DFT results

| formula | space group | case | theory | remark | result |
|---|---|---|---|---|---|
| IGZO | No. 10 | pair made of a native O interstitial and a H interstitial defect, ordered cation arrangement, net magnetization 0 μB (q = +1), 1 μB (q = 0), local-minimum rather than ground-state structure for q = +1 | DD-r2SCAN | one charge is never the lowest (negative U) | mass-weighted lattice relaxation ΔQ between the +1 and 0 charge states 9.67 amu^½ Å; maximum ionic displacement between the +1 and 0 charge states 1.30 Å |
| wurtzite gallium(III) nitride | - | Rh interstitial defect, total magnetization (μB): 2 for q = +1, 1 for q = 0 | HISS | - | mass-weighted lattice relaxation ΔQ between the +1 and 0 charge states 11.27 amu^½ Å; maximum ionic displacement between the +1 and 0 charge states 0.94 Å |
| monoclinic hafnia | No. 14 | Pd-for-Hf substitution, spin state with total moment 1 μB for defect charge -1 and 0 μB for defect charge -2, metastable form of the defect at charge -2 | r2SCAN | a lower electronic state was found | mass-weighted lattice relaxation ΔQ between the -1 and -2 charge states 2.41 amu^½ Å; maximum ionic displacement between the -1 and -2 charge states 0.24 Å |
| alpha-quartz silicon dioxide | No. 154 | Ir-for-Si substitution, total magnetization (μB): 2 for q = -3, 1 for q = -4 | HSE06 | the spin is unsure; an unsure charge correction | mass-weighted lattice relaxation ΔQ between the -3 and -4 charge states 2.41 amu^½ Å; maximum ionic displacement between the -3 and -4 charge states 0.17 Å |